| Compound | Space group | Theory | Computed band gap [eV] |
|---|---|---|---|
| CaLa3Zn2 | Pmc21 | r²SCAN | 0.00 |
| Zn<sub>2</sub>Ag<sub>2</sub>Ba<sub>3</sub>Sb<sub>4</sub> | P-3m1 | HSE | 0.00 |